Computed values

AlCsF₆Mg [Imma]
functional: r2SCAN+rVV10
net moment: 0.00 μB per atom

AsCdPSi [I2₁2₁2₁]
functional: r2SCAN+rVV10
net moment: 0.00 μB per atom

AlBa₂F₁₁Sn₂ [P3₂]
functional: DFT-r2SCAN
net moment: 0.00 μB per atom

La₂OSn [P4/nmm]
functional: DFT-r2SCAN
net moment: 0.00 μB per atom

N₄SrZr₃ [R3̄m]
functional: DFT-r2SCAN
net moment: 0.00 μB per atom

Sb₂Ta [C2/m]
functional: r2SCAN+rVV10
net moment: 0.00 μB per atom

Mg3Se2S [P-3m1]
functional: r2SCAN+rVV10
net moment: 0.00 μB per atom

Ti3Re2Pd [P4/mmm]
functional: DFT-r2SCAN
net moment: 0.00 μB per atom

Cu₂GeSe₂Te [Cmc2₁]
functional: HSE06+D3
net moment: 0.00 μB per atom

Ga₂Mg₂S₄Se [P3̄m1]
functional: rev-vdW-DF2
net moment: 0.00 μB per atom

InLa₂Te [Cmcm]
functional: DFT-r2SCAN
net moment: 0.00 μB per atom

GaGd₃O [Pnma]
functional: DFT-r2SCAN
net moment: 4.60 μB per atom

CuHg2BSe4 [I-42m]
functional: r2SCAN+rVV10
net moment: 0.00 μB per atom

Ca₂GeO₄ [Pnma]
functional: r2SCAN+rVV10
net moment: 0.00 μB per atom

CaSeO4 [I41/a]
functional: DFT-r2SCAN
net moment: 0.00 μB per atom

Cu₃S₃Sb [P2₁2₁2₁]
functional: DFT-r2SCAN
net moment: 0.00 μB per atom

scheelite NaO₄Re
functional: DFT-HSE06
net moment: 0.00 μB per atom

GePd₂Y [Pnma]
functional: DFT-r2SCAN
net moment: 0.00 μB per atom

AlFe₃Ho₂ [R3̄m]
functional: DFT-r2SCAN
remark: 4f moments left out
net moment: 0.00 μB per atom

YMg2In3 [Cmmm]
functional: DFT-r2SCAN
net moment: 0.00 μB per atom

GeS₆Si₂ [C2/c]
functional: r2SCAN+rVV10
net moment: 0.00 μB per atom

SeSi₂ [Cmcm]
functional: B3LYP
net moment: 0.00 μB per atom

AlCY [Cmcm]
functional: rev-vdW-DF2
net moment: 0.00 μB per atom

In₂LiRu [Fm3̄m]
functional: r2SCAN+rVV10
net moment: 0.00 μB per atom